First-principles data

We ran DFT-PBEsol on a chromium atom occupying an aluminum lattice site in 3R-copper(I) aluminate (1/16 substitution) and found that its net spin magnetic moment per cell is 3 μ_B and its maximum spin magnetic moment on a single atom is 2.488 μ_B.
We ran optPBE-vdW on a (10-10)-oriented surface of trigonal Sc2Zn2O5 (space group P-3m1) (8.3 Å thick) and found that its CBM depth below vacuum is 4.2 eV.
We ran r²SCAN+SOC on a (110)-oriented surface of half-Heusler CaAuBi (9.7 Å thick) and found that its specific surface energy is 0.7 J m-2.
When a (11-20)-oriented surface of rhombohedral SrNiSi2 (space group R3m) (5.8 Å thick) is calculated with DFT-PBEsol, the vacuum work function is 3.5 eV.